Calculated properties

formula	case	theory	result
the product complex of the gas-phase ligand exchange MoF6 + Ga(CH3)3 → Mo(CH3)F5 + Ga(CH3)2F	singlet	ωB97X-D3(BJ)	Ga-F distance (bond that the reaction forms) 1.96 Å; Ga-F Mayer bond order (bond that the reaction forms) 0.40
transition state for the gas-phase ligand-exchange reaction GaH₂F + SiH₄ → GaH₃ + SiH₃F	singlet path	ωB97X-D3(BJ)	Ga-F distance (breaking bond) 1.97 Å; Ga-F Mayer bond order (breaking bond) 0.43; Si-H distance (breaking bond) 1.72 Å; Si-H Mayer bond order (breaking bond) 0.48; Ga-H distance (forming bond) 1.70 Å; Ga-H Mayer bond order (forming bond) 0.47